{"compound": "La2AgPO2", "space_group": "P6_3/mmc", "method": "an optimally tuned hybrid with spin-orbit coupling", "calculated E_gap [eV]": 1.1}
{"compound": "(221) Ir6BeGa4Al surface", "space_group": "C2/m", "method": "r2SCAN meta-GGA", "E_surf [J/m^2]": 1.8}
{"compound": "Zn3GeTe5", "space_group": "P1", "method": "r2SCAN+rVV10", "compression modulus [GPa]": 37}
{"compound": "La2PtGe", "space_group": "P21/m", "method": "r2SCAN meta-GGA", "average volume per atom [Å³ per atom]": 27}